DFT results

Task: estimate the PET-MAD-S 1.6 (machine-learned potential) result for MgZnO2 (R3m) (+2.4% biaxial strain in the (0001) plane, other dimensions held).
Answer: strain-induced change in total energy 12.73 meV atom⁻¹ and average in-plane normal stress (+ tensile, − compressive) 6.958 GPa